Within MACE-MPA-0 (machine-learned potential), strontium titanium oxide (SrTiO₃) (No. 99) (+0.8% biaxial strain in the (001) plane) is found to have a total energy per atom referenced to zero strain of 1.517 meV per atom and a mean in-plane stress σ∥ (positive = tensile) of 2.503 GPa.
PdRh2O4 (Fd-3m) was studied in MACE-MPA-0 (machine-learned potential), where its wavenumber of the lowest-lying optical phonon at the Brillouin zone centre (negative if imaginary) equals 86.15 1/cm.
SiWO4 (Cmmm) was studied in HSE03, where its theoretical electronic band gap equals 0.0 eV.
CdCrS2 (R3m) was studied in DFT-LDA, where its density of states within about 0.2 eV of the Fermi energy equals 0.497 states/eV per atom, its Fermi velocity averaged over the Fermi surface equals 2.973 10⁵ m/s, its spin polarization near the Fermi level equals 99.81 % and its maximum local spin moment equals 3.559 Bohr magnetons.